Simulation summary

When BaSr3CaO5 (Cm) is calculated with r2SCAN, the E_form is -2.94 eV per atom.